{"formula": "the Σ3 (55-1)/(117)[1-10] asymmetric tilt grain boundary in fcc Al", "xc": "LAK + Landauer transport", "remark": "the same calculation in r2SCAN missed its lab check", "specific resistance [fΩ m²]": 0.247, "mean electron reflection probability (incident from the (55-1) grain) [%]": 23.9, "mean electron reflection probability (incident from the (117) grain) [%]": 27.1, "Landauer conductance per area [×10¹⁵ S/m²]": 1.032}
{"formula": "(1 1̄ 0 1)/(8 3̄ 5̄ 7̄) asymmetric grain boundary (61°) in hcp Ru", "xc": "LAK + Landauer transport", "remark": "the same calculation in r2SCAN missed its lab check; a form of nearly equal energy has another resistance", "specific resistance [fΩ m²]": 0.768, "mean electron reflection probability (incident from the (1 -1 0 1) grain) [%]": 55.3, "mean electron reflection probability (incident from the (8 -3 -5 -7) grain) [%]": 56.2, "Landauer conductance per area [×10¹⁵ S/m²]": 0.7266}
{"formula": "asymmetric 46.8° grain boundary (1 -12 8)/(14 -3 2) (Σ19) in fcc Cu", "xc": "PBEsol + Landauer transport", "remark": "the same calculation in r2SCAN missed its lab check", "specific resistance [fΩ m²]": 0.123, "mean electron reflection probability (incident from the (1 -12 8) grain) [%]": 13.7, "mean electron reflection probability (incident from the (14 -3 2) grain) [%]": 11.1, "Landauer conductance per area [×10¹⁵ S/m²]": 1.006}
{"formula": "the bcc W(110) / 7 C atoms per nm² / fcc Cu(111) junction", "case": "listed from the bottom up, matched at 14:18 surface cells, strained by up to 1.3%, each crystal's close-packed rows turned from the last one's by 6°", "xc": "PBEsol with spin–orbit coupling + Landauer transport", "remark": "the same calculation in r2SCAN missed its lab check on sharp joins of pure metals; an idealized interface; a lower structure may exist", "specific resistance [fΩ m²]": 1.60, "mean electron reflection probability (incident from the lower W) [%]": 50.8, "mean electron reflection probability (incident from the upper Cu) [%]": 66.9, "Landauer conductance per area [×10¹⁵ S/m²]": 0.3689}
{"formula": "bcc Mo(110) / MnP-type PtSi(010) junction", "case": "layers listed bottom to top, 14:3 commensurate supercell, up to 2.1% strain, close-packed directions misaligned by 6° between successive crystals", "xc": "PBEsol + Landauer transport", "remark": "the same calculation in r2SCAN missed its lab check on sharp joins of pure metals; an idealized interface", "specific resistance [fΩ m²]": 2.35, "mean electron reflection probability (incident from the lower Mo) [%]": 78.5, "mean electron reflection probability (incident from the upper PtSi) [%]": 40.5, "Landauer conductance per area [×10¹⁵ S/m²]": 0.2534}
{"formula": "the MnP-type NiSi(010) / Si-terminated fluorite NiSi2(111) junction", "case": "listed from the bottom up, matched at 4:9 surface cells, strained by up to 1.7%, each crystal's close-packed rows turned from the last one's by 13°", "xc": "r²SCAN + Landauer transport", "remark": "this method missed its lab check on sharp joins of pure metals; an idealized interface", "specific resistance [fΩ m²]": 3.33, "mean electron reflection probability [%]": 65.0, "Landauer conductance per area [×10¹⁵ S/m²]": 0.1953}
{"formula": "the Σ7 (111) twist grain boundary in fcc Au", "xc": "PBEsol + Landauer transport", "remark": "the same calculation in r2SCAN missed its lab check", "specific resistance [fΩ m²]": 0.149, "mean electron reflection probability [%]": 11.1, "Landauer conductance per area [×10¹⁵ S/m²]": 0.7470}
{"formula": "the Σ13 (431)[-111] symmetric tilt grain boundary in fcc Rh", "xc": "PBEsol + Landauer transport", "remark": "the same calculation in r2SCAN missed its lab check", "specific resistance [fΩ m²]": 0.421, "mean electron reflection probability [%]": 49.2, "Landauer conductance per area [×10¹⁵ S/m²]": 1.168}
{"formula": "L12 Al3Sc(111) / about 10 Å of melt-quenched TiN / L12 Al3Sc(111) junction", "case": "minimum-energy sample among 3 small ones, layers listed bottom up, close-packed directions aligned, leads in twin orientation", "xc": "LDA + Landauer transport", "remark": "the same calculation in r2SCAN missed its lab check on sharp joins of pure metals; a learned potential made the glass; the film has reacted with the leads; its magnetic state is unsure", "specific resistance [fΩ m²]": 5.17, "mean electron reflection probability [%]": 73.6, "Landauer conductance per area [×10¹⁵ S/m²]": 0.1424}
{"formula": "the bcc Mo(110) / 3.6 F atoms per nm² / bcc Mo(110) junction", "case": "listed from the bottom up, close-packed rows parallel", "xc": "LAK + Landauer transport", "remark": "the same calculation in r2SCAN missed its lab check on sharp joins of pure metals; an idealized interface", "specific resistance [fΩ m²]": 0.409, "mean electron reflection probability [%]": 31.4, "Landauer conductance per area [×10¹⁵ S/m²]": 0.7665}
{"formula": "asymmetric 48° grain boundary (0 -1 0)/(3 -2 0) in δ-Ni2Si", "xc": "PBEsol + Landauer transport", "remark": "the same calculation in r2SCAN missed its lab check on pure metals' clean boundaries; may depend on the cell's size; may not be converged", "specific resistance [fΩ m²]": 1.65, "mean electron reflection probability (incident from the (0 -1 0) grain) [%]": 51.3, "mean electron reflection probability (incident from the (3 -2 0) grain) [%]": 53.1, "Landauer conductance per area [×10¹⁵ S/m²]": 0.3163}
{"formula": "Σ41 (540)[001] symmetric tilt grain boundary in CsCl-type RhAl", "xc": "r²SCAN + Landauer transport", "remark": "this method missed its lab check on pure metals' clean boundaries; a lower structure may exist", "specific resistance [fΩ m²]": 1.60, "mean electron reflection probability [%]": 40.1, "Landauer conductance per area [×10¹⁵ S/m²]": 0.2506}
{"formula": "the Σ67 (776)[1-10] symmetric tilt grain boundary in bcc Ta", "xc": "r²SCAN + Landauer transport", "remark": "this method missed its lab check; may depend on the cell's size; may not be converged", "specific resistance [fΩ m²]": 0.899, "mean electron reflection probability [%]": 60.7, "Landauer conductance per area [×10¹⁵ S/m²]": 0.6756}
{"formula": "symmetric tilt grain boundary (301)[010] of C11b-type MoSi₂", "xc": "r²SCAN + Landauer transport", "remark": "this method missed its lab check on pure metals' clean boundaries; sensitive to the cell, as the crystal has few channels", "specific resistance [fΩ m²]": 12.9, "mean electron reflection probability [%]": 59.5, "Landauer conductance per area [×10¹⁵ S/m²]": 0.04612}
{"formula": "Σ11 (995)/(-3 -3 13)[1-10] asymmetric tilt grain boundary in fcc Ir", "xc": "PBEsol + Landauer transport", "remark": "the same calculation in r2SCAN missed its lab check", "specific resistance [fΩ m²]": 0.519, "mean electron reflection probability (incident from the (995) grain) [%]": 49.9, "mean electron reflection probability (incident from the (-3 -3 13) grain) [%]": 52.2, "Landauer conductance per area [×10¹⁵ S/m²]": 0.9834}
{"formula": "the Σ19 (116)[1-10] symmetric tilt grain boundary in bcc W", "xc": "PBEsol + Landauer transport", "remark": "the same calculation in r2SCAN missed its lab check", "specific resistance [fΩ m²]": 1.19, "mean electron reflection probability [%]": 53.3, "Landauer conductance per area [×10¹⁵ S/m²]": 0.4482}
{"formula": "Σ9 (111)/(-1-15)[1-10] asymmetric tilt grain boundary in CsCl-type RuAl", "xc": "PBEsol + Landauer transport", "remark": "the same calculation in r2SCAN missed its lab check on pure metals' clean boundaries", "specific resistance [fΩ m²]": 1.30, "mean electron reflection probability (incident from the (111) grain) [%]": 64.7, "mean electron reflection probability (incident from the (-1-15) grain) [%]": 62.5, "Landauer conductance per area [×10¹⁵ S/m²]": 0.4890}
{"formula": "the asymmetric 33.6° grain boundary (-2 -13 5)/(-3 -3 2) (Σ33) in CsCl-type OsAl", "xc": "r²SCAN + Landauer transport", "remark": "this method missed its lab check on pure metals' clean boundaries; a form of nearly equal energy has another resistance", "specific resistance [fΩ m²]": 1.22, "mean electron reflection probability (incident from the (-2 -13 5) grain) [%]": 61.2, "mean electron reflection probability (incident from the (-3 -3 2) grain) [%]": 63.1, "Landauer conductance per area [×10¹⁵ S/m²]": 0.5104}
{"formula": "contact between the (110) face of body-centered cubic tungsten and the (0001) face of TaSi₂ in the C40 structure", "case": "layers listed bottom to top, 11:4 commensurate supercell, up to 1.9% strain, close-packed directions misaligned by 11° between successive crystals", "xc": "LAK + Landauer transport", "remark": "the same calculation in r2SCAN missed its lab check on sharp joins of pure metals; an idealized interface", "specific resistance [fΩ m²]": 3.27, "mean electron reflection probability (incident from the lower W) [%]": 73.7, "mean electron reflection probability (incident from the upper TaSi2) [%]": 45.9, "Landauer conductance per area [×10¹⁵ S/m²]": 0.1829}
{"formula": "V(110)–Cu(111) contact (bcc V, fcc Cu)", "case": "layers listed bottom to top, 5:6 commensurate supercell, up to 1.9% strain, close-packed directions misaligned by 19° between successive crystals", "xc": "LDA + Landauer transport", "remark": "the same calculation in r2SCAN missed its lab check; an idealized interface; its magnetic state is unsure", "specific resistance [fΩ m²]": 0.823, "mean electron reflection probability (incident from the lower V) [%]": 68.5, "mean electron reflection probability (incident from the upper Cu) [%]": 40.6, "Landauer conductance per area [×10¹⁵ S/m²]": 0.6628}
{"formula": "Σ3 (77-5)/(-1 -1 11)[1-10] asymmetric tilt grain boundary in rock-salt TiN", "xc": "r²SCAN + Landauer transport", "remark": "this method missed its lab check on pure metals' clean boundaries; may not be converged", "specific resistance [fΩ m²]": 1.96, "mean electron reflection probability (incident from the (77-5) grain) [%]": 72.6, "mean electron reflection probability (incident from the (-1 -1 11) grain) [%]": 68.5, "Landauer conductance per area [×10¹⁵ S/m²]": 0.3600}
{"formula": "the Σ51 (551)[1-10] symmetric tilt grain boundary in rock-salt ZrN", "xc": "r²SCAN + Landauer transport", "remark": "this method missed its lab check on pure metals' clean boundaries; may not be converged", "specific resistance [fΩ m²]": 0.644, "mean electron reflection probability [%]": 42.3, "Landauer conductance per area [×10¹⁵ S/m²]": 0.6565}
{"formula": "hcp Hf twin boundary with twin plane (314̄4)", "xc": "PBEsol with spin–orbit coupling + Landauer transport", "remark": "the same calculation in r2SCAN missed its lab check", "specific resistance [fΩ m²]": 2.29, "mean electron reflection probability [%]": 54.8, "Landauer conductance per area [×10¹⁵ S/m²]": 0.2387}
{"formula": "CsCl-type RuAl(110) / about 10 Å of melt-quenched W2C / CsCl-type RuAl(110) junction", "case": "3 small samples computed, value for the lowest in energy, bottom layer written first and top layer last, close-packed atomic rows parallel", "xc": "r²SCAN + Landauer transport", "remark": "this method missed its lab check on sharp joins of pure metals; a learned potential made the glass; it has moments that may be an artifact", "specific resistance [fΩ m²]": 3.63, "mean electron reflection probability [%]": 83.2, "Landauer conductance per area [×10¹⁵ S/m²]": 0.2291}